First-principles data

Calculations on gaseous BO2 (name: boron dioxide) with CCSD(T)//ωB97X-D3(BJ) yield an adiabatic EA of 4.44 eV. With CCSD(T)//ωB97X-D3(BJ), we obtain for gaseous TaHCl2 (name: dichlorohydridotantalum) (remark: not checked against measurements; a ground state's spin is unsure) an adiabatic EA of 1.07 eV and a VDE (anion) of 1.45 eV. Calculations on gaseous SiF2(OAc) (name: (acetato)difluorosilicon) with ωB97M-V//ωB97X-D3(BJ) (remark: not checked against measurements) yield an adiabatic EA of 2.63 eV. With r²SCAN-D4//ωB97X-D3(BJ), we obtain for gaseous Rh(MeCp)(C4H6) (name: (butadiene)(methylcyclopentadienyl)rhodium) (remark: not checked against measurements; the ion is at best metastable) an adiabatic electron affinity (anion optimises to a rearranged structure) of -0.27 eV and an E(neutral) − E(anion) at the rearranged anion geometry of 1.50 eV. Calculations on gaseous AuF2 (name: gold difluoride) with B2GP-PLYP-D3(BJ)//ωB97X-D3(BJ) (remark: not checked against measurements; includes a large, rough spin-orbit shift; an electronic state is unsure) yield an adiabatic EA of 4.38 eV. With CCSD(T)//ωB97X-D3(BJ), we obtain for gaseous (CF3)2CHOH (name: hexafluoroisopropanol) (remark: not checked against measurements) an adiabatic electron affinity (anion optimises to a rearranged structure) of 0.19 eV and an E(neutral) − E(anion) at the rearranged anion geometry of 4.73 eV. With r²SCAN-D4//ωB97X-D3(BJ), we obtain for gaseous TaH2F2 (name: difluorodihydridotantalum) (remark: not checked against measurements; a ground state's spin is unsure) an adiabatic EA of 0.60 eV and a VDE (anion) of 1.15 eV. With B2GP-PLYP-D3(BJ)//ωB97X-D3(BJ), we obtain for gaseous ZrH2Cl (name: chlorodihydridozirconium) (remark: not checked against measurements; a structure keeps a stray imaginary mode; a ground state's spin is unsure) an adiabatic EA of 0.97 eV. With B2GP-PLYP-D3(BJ)//ωB97X-D3(BJ), we obtain for gaseous Ni(CO)2(PH3) (name: dicarbonyl(phosphine)nickel) (remark: not checked against measurements; spin-contaminated) an adiabatic EA of 0.33 eV and a VDE (anion) of 0.43 eV. Calculations on gaseous TiF(OH)2 (name: fluorodihydroxotitanium) with CCSD(T)//ωB97X-D3(BJ) (remark: not checked against measurements; spin-contaminated) yield an adiabatic EA of 0.41 eV and a VDE (anion) of 0.99 eV. Calculations on gaseous SeS (name: selenium monosulfide) with CCSD(T)//ωB97X-D3(BJ) yield an adiabatic EA of 1.82 eV. Calculations on gaseous Nb(NtBu)H (name: (tert-butylimido)hydridoniobium) with ωB97M-V//ωB97X-D3(BJ) (remark: not checked against measurements; a ground state's spin is unsure) yield an adiabatic EA of 0.81 eV and a VDE (anion) of 1.13 eV. With PBE0-D3(BJ)//ωB97X-D3(BJ), we obtain for gaseous B(CH2SiMe3)Cl2 (name: dichloro(trimethylsilylmethyl)borane) (remark: not checked against measurements; the ion is at best metastable) an adiabatic EA of 0.07 eV and a VDE (anion) of 1.20 eV. Calculations on gaseous Ru(C2H4)(CO) (name: carbonyl(ethylene)ruthenium) with B2GP-PLYP-D3(BJ)//ωB97X-D3(BJ) (remark: not checked against measurements; a ground state's spin is unsure; spin-contaminated) yield an adiabatic EA of 1.12 eV. With ωB97M-V//ωB97X-D3(BJ), we obtain for gaseous Ga(OAc) (name: (acetato)gallium) (remark: not checked against measurements; more diffuse functions might bind the anion more; the ion is at best metastable) an adiabatic EA of -0.05 eV and a VDE (anion) of 0.13 eV. With B2GP-PLYP-D3(BJ)//ωB97X-D3(BJ), we obtain for gaseous SiH3(SMe) (name: (methanethiolato)silane) (remark: not checked against measurements; the ion is at best metastable) an adiabatic electron affinity (anion is a weakly bound complex of fragments) of -0.08 eV and a VDE (fragmented anion, loosely held together) of 3.19 eV. Calculations on gaseous TeCl2 (name: tellurium dichloride) with PBE0-D3(BJ)//ωB97X-D3(BJ) (remark: this method's mean absolute error is over its lab check's limit) yield an adiabatic EA of 2.71 eV. Calculations on gaseous ZnMe(NiPr2) (name: (diisopropylamido)(methyl)zinc) with r²SCAN-D4//ωB97X-D3(BJ) (remark: not checked against measurements; the ion is at best metastable) yield an adiabatic EA of -0.32 eV and a VDE (anion) of 0.69 eV. With PBE0-D3(BJ)//ωB97X-D3(BJ), we obtain for gaseous Ru(PhEt)(dmbd) (name: (2,3-dimethylbutadiene)(ethylbenzene)ruthenium) (remark: not checked against measurements; the ion is at best metastable) an adiabatic EA of -0.56 eV and a VDE (anion) of 0.27 eV. With r²SCAN-D4//ωB97X-D3(BJ), we obtain for gaseous BCl3(PMe3) (name: trichloro(trimethylphosphine)boron) (remark: not checked against measurements; the ion is at best metastable; a dipole-bound anion wouldn't show in this basis) an adiabatic electron affinity (anion is a weakly bound complex of fragments) of -0.38 eV. With r²SCAN-D4//ωB97X-D3(BJ), we obtain for gaseous NbO(OH) (name: hydroxooxoniobium) (remark: not checked against measurements; a ground state's spin is unsure) an adiabatic EA of 1.06 eV and a VDE (anion) of 1.24 eV. With B2GP-PLYP-D3(BJ)//ωB97X-D3(BJ), we obtain for gaseous ZnEt2(thf) (name: diethyl(tetrahydrofuran)zinc) (remark: not checked against measurements; the ion is at best metastable; a dipole-bound anion wouldn't show in this basis) an adiabatic electron affinity (anion is a weakly bound complex of fragments) of -0.56 eV. Calculations on gaseous YCl2(C2H4) (name: dichloro(ethylene)yttrium) with ωB97M-V//ωB97X-D3(BJ) (remark: not checked against measurements) yield an adiabatic EA of 1.82 eV. Calculations on gaseous B(CF3)2 (name: bis(trifluoromethyl)boron) with ωB97M-V//ωB97X-D3(BJ) (remark: not checked against measurements; a ground state's spin is unsure) yield an adiabatic EA of 2.11 eV and a VDE (anion) of 2.46 eV. With PBE0-D3(BJ)//ωB97X-D3(BJ), we obtain for gaseous CoOBr2 (name: dibromooxocobalt) (remark: not checked against measurements; the double hybrid and the other functionals disagree) an adiabatic EA of 4.44 eV. Calculations on gaseous AlBr2(C2H4) (name: dibromo(ethylene)aluminium) with ωB97M-V//ωB97X-D3(BJ) (remark: not checked against measurements) yield an adiabatic EA of 2.22 eV. Calculations on gaseous AsBr2 (name: arsenic dibromide) with ωB97M-V//ωB97X-D3(BJ) (remark: not checked against measurements; a ground state's spin is unsure) yield an adiabatic EA of 1.91 eV and a VDE (anion) of 2.03 eV. Calculations on gaseous SeOBr (name: bromooxoselenium) with ωB97M-V//ωB97X-D3(BJ) (remark: not checked against measurements; a ground state's spin is unsure) yield an adiabatic EA of 2.26 eV. With B2GP-PLYP-D3(BJ)//ωB97X-D3(BJ), we obtain for gaseous BMeCl2 (name: dichloro(methyl)borane) (remark: not checked against measurements; the ion is at best metastable) an adiabatic EA of 0.00 eV and a VDE (anion) of 1.12 eV. With r²SCAN-D4//ωB97X-D3(BJ), we obtain for gaseous Si(CH2Ph)Cl3 (name: (benzyl)trichlorosilane) (remark: this method's mean absolute error is over its lab check's limit) an adiabatic EA of 0.61 eV. With r²SCAN-D4//ωB97X-D3(BJ), we obtain for gaseous SeHF (name: fluorohydridoselenium) (remark: this method's mean absolute error is over its lab check's limit) an adiabatic EA of 1.32 eV. With CCSD(T)//ωB97X-D3(BJ), we obtain for gaseous ZnEt(NMe2) (name: (dimethylamido)(ethyl)zinc) (remark: not checked against measurements; the ion is at best metastable) an adiabatic EA of -0.30 eV and a VDE (anion) of 0.64 eV.